DFT results

Formula; Space group; Case; Method; Remark; Result
In2Sb2S3Te3; R3m; Zn substituting for In (next to 6 S), 12.5% Zn; TASK; -; theoretical electronic gap between occupied and empty levels 0.000 eV
ordered Sn0.4375Si0.5625; Pmm2, #25; Bi_Sn defect (site 6 of 7), 1 in 14; vdW-DF3-opt1; -; theoretical electronic gap between occupied and empty levels 0.000 eV
rock-salt MgSe; -; vanadium at the Mg position, 1 in 16; SOGGA; -; theoretical electronic gap between occupied and empty levels 0.517 eV
zinc-blende BP; F-43m; Cu substituting for B, 12.5% Cu; rSCAN; -; theoretical electronic gap between occupied and empty levels 0.000 eV
In3Ga4P3As4; R3m, #160; -; DFT (LDA); -; theoretical electronic gap between occupied and empty levels 0.000 eV
rock-salt CdS; -; -; rev-vdW-DF2; -; theoretical electronic gap between occupied and empty levels 0.134 eV
PdGeSe3; C2/m; Sb substituting for Se (site 1 of 3), 1 in 18; rVV10; -; theoretical electronic gap between occupied and empty levels 0.000 eV
α-GeS; -; Si_S defect, 12.5% Si; DFT-HSE06; -; theoretical electronic gap between occupied and empty levels 0.000 eV
Ba2LaRuO6; R-3, #148; Al_Ru defect, 1 in 4; DFT-PBEsol; not the ground state; theoretical electronic gap between occupied and empty levels 0.000 eV
L12 Pd3Sn; Pm-3m, #221; Mn_Sn defect, 1 in 8; DFT-HSE06; doubtful: the moment doesn't fit the electron count, so bands are partly filled on this k-mesh; "theoretical electronic gap between occupied and empty levels 0.000 eV; cell spin magnetic moment 4.75 μ_B; maximum local spin moment 4.406 μ_B"
MgInBi; F-43m, #216; -; SCAN; -; theoretical electronic gap between occupied and empty levels 0.138 eV
alpha2-Ti3Al; -; Pb_Ti defect, 5.56% Pb; DFT-HSE06; -; theoretical electronic gap between occupied and empty levels 0.081 eV
HfTiFe2Ir2Ga2; P-4m2; Sn substituting for Ga (site 1 of 2), 1 in 8; DFT-r2SCAN; doubtful: the moment doesn't fit the electron count, so bands are partly filled on this k-mesh; theoretical electronic gap between occupied and empty levels 0.000 eV
PdP2; Pa-3, #205; -; TPSS; -; theoretical electronic gap between occupied and empty levels 0.050 eV
wurtzite InAs; -; Ru_In defect, 25% Ru; rSCAN; -; theoretical electronic gap between occupied and empty levels 0.000 eV
WGeAs; C2/m, #12; -; r2SCAN+D3(BJ); -; theoretical electronic gap between occupied and empty levels 0.000 eV
Ag2SnSe3; Cm, #8; Va_Se⁰ defect (next to 2 Ag and 2 Sn), 36-atom cell; DFT-PBEsol; -; theoretical electronic gap between occupied and empty levels 0.039 eV
K2AuAsS4; P2_1/m, #11; S_Au⁰ defect, 32-atom cell; HSEsol; -; "theoretical electronic gap between occupied and empty levels 1.319 eV; cell spin magnetic moment 1 μ_B; maximum local spin moment 0.303 μ_B"
Ca6Sn2O; Fm-3m, #225; -; DFT-PBEsol; -; theoretical electronic gap between occupied and empty levels 0.130 eV
Ag2CdSiS4; Pmn21; Ni substituting for Cd, 1 in 4; r2SCAN+rVV10; -; theoretical electronic gap between occupied and empty levels 0.586 eV
Cd5SeTe4; I-4m2; As substituting for Te (site 2 of 2), 1 in 12; DFT-HSE06; -; theoretical electronic gap between occupied and empty levels 0.000 eV
Mo2SSe3; Pmm2; Fe substituting for Mo (site 3 of 4), 1 in 8; DFT-HSE06; -; "theoretical electronic gap between occupied and empty levels 0.060 eV; cell spin magnetic moment 2 μ_B; maximum local spin moment 3.130 μ_B"
LiZrPdIn; F-43m, #216; Zr_Pd⁰ defect, 32-atom cell; HSE12; doubtful: the moment doesn't fit the electron count, so bands are partly filled on this k-mesh; "theoretical electronic gap between occupied and empty levels 0.000 eV; cell spin magnetic moment 3.25 μ_B; maximum local spin moment 0.901 μ_B"
wolframite-type MgWO4; P2/c; Er substituting for W, 1 in 4; DFT-HSE06; -; "theoretical electronic gap between occupied and empty levels 1.080 eV; cell spin magnetic moment 6 μ_B; maximum local spin moment 3.129 μ_B"
kesterite Cu2ZnGeTe4; -; Cd_Cu defect (site 2 of 2), 10% Cd; DFT-r2SCAN; -; theoretical electronic gap between occupied and empty levels 0.000 eV
Ta2VO6; P-31m, #162; neutral native vanadium interstitial, 27-atom cell; TM; doubtful: the cell isn't fully relaxed; theoretical electronic gap between occupied and empty levels 0.000 eV
Y6UO12; R-3, #148; Y_i⁰ defect, 38-atom cell; DFT-HSE06; -; "theoretical electronic gap between occupied and empty levels 1.383 eV; cell spin magnetic moment 3 μ_B; maximum local spin moment 1.449 μ_B"
In4NPAs2; Pmm2, #25; Sb_P defect, 1 in 4; DFT (LDA); -; theoretical electronic gap between occupied and empty levels 0.000 eV
ZrFeZn4; F-43m, #216; Ni_Fe defect, 1 in 4; DFT-HSE06; -; theoretical electronic gap between occupied and empty levels 0.000 eV
Hg7Se2Te5; P1; S substituting for Te (site 2 of 5), 1 in 10; DFT-HSE06; -; theoretical electronic gap between occupied and empty levels 0.000 eV
Cu2HgO4; I41/amd; neutral Hg vacancy, 28-atom cell; r2SCANh; -; "theoretical electronic gap between occupied and empty levels 0.558 eV; cell spin magnetic moment 2 μ_B; maximum local spin moment 0.425 μ_B"
Ag2GeSeTe2; Cm; Bi substituting for Te, 1 in 12; DFT-PBEsol; -; theoretical electronic gap between occupied and empty levels 0.000 eV